First-principles data

formula; case; method; remark; Rh 3d BE shift referenced to the Rh_i defect with charge -1 [eV]; final-state contribution to the Rh 3d core-level shift relative to interstitial Rh in charge state -1 [eV]
GaN; Rh-on-Ga substitution, charge +2, atom: Rh with 4 N at 1.92 to 1.95 Å, part of the defect; r²SCAN ΔSCF; "such values missed their lab check, which had only other elements; less sure, as charge may have moved towards the hole"; 5.84; -0.48